tetragonal bilayer strontium ruthenate was studied in DFT (PBEsol), where its net magnetization equals 0.29 μB per atom.

Cr3Co in Pm-3n was studied in MS-PBEl, where its net magnetization equals 0.56 μB per atom.

rutile molybdenum dioxide ((110) plane strained biaxially by +1.5%, remaining dimensions unchanged) was studied in DFT (PBEsol), where its net magnetization equals 0.65 μB per atom.

A-type europium(III) oxide was studied in DFT (r2SCAN), where its net magnetization equals 2.40 μB per atom.

Within DFT-LDA, Mg₇CuO₈ in R-3m, rhombohedral is found to have a net magnetization of 0.06 μB per atom.

RbCrS₂ in C2/c, monoclinic was studied in r2SCANh, where its net magnetization equals 0.00 μB per atom.

FeCo₂Pt₄Ni in P2/m, monoclinic (-0.5% (100) biaxial strain) was studied in DFT (r2SCAN), where its net magnetization equals 1.20 μB per atom.

Within DFT (r2SCAN), NbRuCoGa in F-43m is found to have a net magnetization of 0.25 μB per atom.